{"compound": "ZrTiCu", "system": "film, in (110) orientation,, ca. 9 Å thick, outermost copper exchanged for lithium", "method": "PBEsol+DMFT", "largest long-lived d-shell local moment in the paramagnetic state [μB]": 0.771, "largest unscreened (instantaneous) d-shell local moment [μB]": 1.828, "quasiparticle mass renormalisation": 1.372}